Q: What does PBEsol give for tantalum substituting for aluminum (Ta_Al) in Al3Sc [Pm-3m] (remark: not checked against measurements)?
A: The formation energy above that of the most favorable Ta site, at the Al-rich extreme where the formation energy of a native defect falls to zero is 2.65 eV, the formation energy above that of the most favorable Ta site, at the Sc-rich extreme where the formation energy of a native defect falls to zero is 0.00 eV and the relative formation energy of Ta (most stable site = 0) at chemical potentials midway between the two limits is 0.96 eV.